Simulation summary

We ran r²SCAN on a (010) slab of Zr4CsSi4Te4 (space group Cmmm, #65) (alternate slab termination) and found that its surface energy is 0.35 J/m².
When a (0001) slab of Bi2Se2S (space group R-3m, #166) is calculated with r²SCAN+rVV10, the surface energy is 0.15 J/m².
When a (110) slab of WNb11Ga3MnO36 (space group P1, #1) is calculated with r²SCAN, the surface energy is 0.77 J/m².
When a (111) slab of Pb6PdY2 (space group Fm-3m, #225) is calculated with r²SCAN (remark: perhaps lowered by a distortion), the surface energy is 0.20 J/m².
We ran r²SCAN on a (103) slab of AlCuSi2N4 (space group I-4, #82) (remark: may be polar) and found that its surface energy is 2.74 J/m².
We ran r²SCAN on a (010) slab of TiCaN2 (space group Cmc2_1, #36) and found that its surface energy is 1.26 J/m².
When a (123) slab of SnBeCuLiS4 (space group I-4, #82) is calculated with r²SCAN (remark: may be polar), the surface energy is 0.62 J/m².
When the (110) surface of TbCu4Ag (space group F-43m) is calculated with r²SCAN, the surface energy is 1.64 J/m².